DFT results

We ran r²SCAN+rVV10 on P4/nmm BaHBr(001)/P42/mnm SnO2(100) and found that its ideal work of separation (W_sep) is 0.291 J/m2, its minimum distance across the interface d_min is 3.05 Å and its interface dipole potential step ΔV is -0.502 eV.
When Fm-3m Pt(100) on Pm-3m LaPd3(100) is calculated with r²SCAN+rVV10, the ideal work of separation (W_sep) is 3.86 J/m2, the minimum distance across the interface d_min is 2.71 Å and the V_CPD is 2.79 eV.
We ran r²SCAN+rVV10 on Fd-3m LaRh2(110)/F-43m TiPtGe(110) (remark: this method failed a lab check: work of separation) and found that its ideal work of separation (W_sep) is 3.48 J/m2.
When R-3c NaNO3(10-14)/P2/c InNbO4(110) is calculated with r²SCAN+rVV10, the ideal work of separation (W_sep) is 0.728 J/m2, the minimum distance across the interface d_min is 2.25 Å and the interface dipole potential step ΔV is -1.36 eV.
We ran r²SCAN+rVV10 on P21/c NdS2(100)/Fm-3m AgCl(100) and found that its ideal work of separation (W_sep) is 0.932 J/m2, its minimum distance across the interface d_min is 2.57 Å and its interface dipole potential step ΔV is 0.222 eV.
We ran r²SCAN+rVV10 on P6/mmm MgB2(0001) on P-1 HfZrO4(001) [baddeleyite (001)] (remark: this method failed a lab check: work of separation) and found that its ideal work of separation (W_sep) is 1.88 J/m2.
When F-43m AlAs(100)/Fm-3m BaO(100), fit 2 is calculated with r²SCAN+rVV10, the ideal work of separation (W_sep) is 1.58 J/m2, the minimum distance across the interface d_min is 1.78 Å and the interface dipole potential step ΔV is 3.63 eV.
We ran r²SCAN+rVV10 on P42/mnm TaO2(100)/R-3 ZnSnF6(01-12) (remark: this method failed a lab check: work of separation) and found that its ideal work of separation (W_sep) is 1.17 J/m2.
When R-3c FeBO3(10-14)/P21/c La2SiO5(10-1) is calculated with r²SCAN+rVV10, the ideal work of separation (W_sep) is 1.27 J/m2, the minimum distance across the interface d_min is 1.89 Å and the interface dipole potential step ΔV is 1.44 eV.
When I-42d CuInSe2(110)/Pm-3m SrTiO3(110) is calculated with r²SCAN+rVV10, the ideal work of separation (W_sep) is 0.977 J/m2, the minimum distance across the interface d_min is 1.99 Å and the interface dipole potential step ΔV is 0.900 eV.
We ran r²SCAN+rVV10 on I-42d ZnGeP2(100)/C2/c BiO2(100) and found that its ideal work of separation (W_sep) is 2.21 J/m2, its minimum distance across the interface d_min is 1.75 Å and its interface dipole potential step ΔV is -0.180 eV.
We ran r²SCAN+rVV10 on Fdd2 PtF4(010)/Fd-3m Si(100), fit 2 and found that its ideal work of separation (W_sep) is 3.94 J/m2, its minimum distance across the interface d_min is 1.59 Å and its interface dipole potential step ΔV is 4.08 eV.
We ran r²SCAN+rVV10 on Fm-3m SrO(100)/Pmc21 AlInN2(010) [wurtzite (10-10)] and found that its ideal work of separation (W_sep) is 1.07 J/m2, its minimum distance across the interface d_min is 2.24 Å and its interface dipole potential step ΔV is -2.40 eV.
When R-3m CuRhO2(01-12)/F-43m AlAs(110) is calculated with r²SCAN+rVV10, the ideal work of separation (W_sep) is 2.33 J/m2, the minimum distance across the interface d_min is 1.82 Å and the interface dipole potential step ΔV is -0.219 eV.
When Cr(110) on N-ended TaN(11−21) (ε-TaN structure) is calculated with r²SCAN+rVV10, the separation work is 3.66 J/m2, the Wad (capped at 2γ_metal) is 3.66 J/m2, the equilibrium contact angle is 80.4 degrees and the vertical distance across the interface is 0.920 Å.
We ran r²SCAN+rVV10 on Fm-3m SrO(100)/I-42d CuGaS2(101), fit 2 and found that its ideal work of separation (W_sep) is 0.580 J/m2, its minimum distance across the interface d_min is 1.89 Å and its interface dipole potential step ΔV is -1.69 eV.
When Pnma CaMnO3(100) on Fm-3m HfO2(110) is calculated with r²SCAN+rVV10, the ideal work of separation (W_sep) is 1.79 J/m2, the minimum distance across the interface d_min is 2.10 Å and the interface dipole potential step ΔV is 0.656 eV.
When Fm-3m NbC(100)/Pnma BeAl2O4(010) is calculated with r²SCAN+rVV10 (remark: this method failed a lab check: work of separation), the ideal work of separation (W_sep) is 1.41 J/m2.
We ran r²SCAN+rVV10 on the MoO2Br2 bilayer and found that its work of adhesion (Wad) is 0.221 J/m2, its interlayer shear stiffness is 14.0 GPa/nm and its z_min(upper-layer nuclei) − z_max(lower-layer nuclei) is 2.67 Å.
When Fd-3m YPt2(110)/C2/m Al2O3(100) is calculated with r²SCAN+rVV10 (remark: this method failed a lab check: work of separation), the ideal work of separation (W_sep) is 0.869 J/m2.
We ran r²SCAN+rVV10 on the interface between Ag(111) and YAlO3(100) (orthorhombic perovskite structure) (remark: this method failed a lab check: a work of adhesion's change between two substrates) and found that its separation work is 0.870 J/m2, its Wad (capped at 2γ_metal) is 0.872 J/m2 and its equilibrium contact angle is 107 degrees.
When P63/mmc Ti2AlC(0001)/Fm-3m Cu(111) is calculated with r²SCAN+rVV10, the ideal work of separation (W_sep) is 4.25 J/m2, the minimum distance across the interface d_min is 2.45 Å and the V_CPD is -0.119 eV.
When P63mc GaN(11-20)/P4/nmm SnO(001) is calculated with r²SCAN+rVV10, the ideal work of separation (W_sep) is 0.797 J/m2, the minimum distance across the interface d_min is 2.78 Å and the interface dipole potential step ΔV is 1.19 eV.
When Pm-3n Mo3Ga(110)/R-3c AlF3(10-14), fit 2 is calculated with r²SCAN+rVV10 (remark: this method failed a lab check: work of separation), the ideal work of separation (W_sep) is 0.920 J/m2.
When I4/mmm In(101)/P63/mmc MoS2(0001) is calculated with r²SCAN+rVV10 (remark: this method failed a lab check: work of separation), the ideal work of separation (W_sep) is 0.521 J/m2.
When P3112 V6C5(0001)/P63/mmc Ti(0001) is calculated with r²SCAN+rVV10, the ideal work of separation (W_sep) is 6.40 J/m2, the minimum distance across the interface d_min is 2.08 Å and the V_CPD is 0.802 eV.
When Pm-3m TlBr(100) on R-3 La4Ti3O12(10-14) is calculated with r²SCAN+rVV10, the ideal work of separation (W_sep) is 0.627 J/m2, the minimum distance across the interface d_min is 2.55 Å and the interface dipole potential step ΔV is -0.0588 eV.
When Pm-3n Nb3Ge(110)/Pm-3m Ti3AlC(110) is calculated with r²SCAN+rVV10, the ideal work of separation (W_sep) is 5.09 J/m2, the minimum distance across the interface d_min is 2.16 Å and the V_CPD is 0.0591 eV.
When Cmcm CrB(010)/Cmcm VB(010), fit 3 is calculated with r²SCAN+rVV10, the ideal work of separation (W_sep) is 8.07 J/m2, the minimum distance across the interface d_min is 2.25 Å and the V_CPD is 0.113 eV.
When R-3m RbSmS2(0001)/Pbcn MgTe2O5(010) is calculated with r²SCAN+rVV10, the ideal work of separation (W_sep) is 0.205 J/m2, the minimum distance across the interface d_min is 2.89 Å and the interface dipole potential step ΔV is -1.56 eV.
We ran r²SCAN+rVV10 on C2/c Bi2Se3O10(100)/P-421m BaS3(100) and found that its ideal work of separation (W_sep) is 0.407 J/m2, its minimum distance across the interface d_min is 2.39 Å and its interface dipole potential step ΔV is 0.839 eV.
When F-43m YPtSb(110) on Pnma GeSe(100) is calculated with r²SCAN+rVV10, the ideal work of separation (W_sep) is 0.958 J/m2, the minimum distance across the interface d_min is 2.46 Å and the interface dipole potential step ΔV is -0.366 eV.